Simulation summary

Crystal & Case & Method & Remark & q_IAO(In) in the ground state [e] \\
\hline
a-Al2O3 on a-In3GaZn2O8 & In atom (bonded to 5 O at 2.05 to 2.40 Å; 3.2 Å from the defect's centre; 5.5 Å into the amorphous In3GaZn2O8 from the interface) at an O vacancy (charge +2; 2.8 Å into the amorphous In3GaZn2O8 from the interface) in a stack & HSE06 & one small model of the interface; includes a wider rearrangement of the stack; atoms move off their sites & 1.18 \\
a-Al2O3 on a-InGaZn4O7 & In atom (bonded to 4 O at 2.05 to 2.17 Å; 5.0 Å into the amorphous InGaZn4O7 from the interface) in a stack & HSE06 & one small model of the interface & 1.10 \\
a-HfO2 on a-In2O3 & In atom (bonded to 5 O at 2.12 to 2.27 Å; 5.0 Å into the amorphous In2O3 from the interface) in a stack & HSE06 & one small model of the interface & 1.23 \\
amorphous HfO2 on amorphous InGaZn4O7 & In atom (bonded to 5 O at 2.07 to 2.29 Å; 4.8 Å into the amorphous InGaZn4O7 from the interface) in a stack & HSE06 & one small model of the interface & 1.10 \\
a-SiO2 on a-InGaZnO4 & In atom (bonded to 6 O at 2.09 to 2.31 Å; 2.2 Å into the amorphous InGaZnO4 from the interface) in a stack & HSE06 & one small model of the interface & 1.27 \\